{"compound": "Mg2AsI", "space_group": "#160", "method": "PET-OMat-S+D3(BJ) (machine-learned potential)", "Voigt–Reuss–Hill shear modulus [GPa]": 9.42, "aggregate Young's modulus Y (VRH) [GPa]": 25.16, "elastic stiffness c11 [GPa]": 58.70, "elastic stiffness c12 [GPa]": 33.27, "elastic stiffness c13 [GPa]": 8.38, "elastic stiffness c33 [GPa]": 33.02}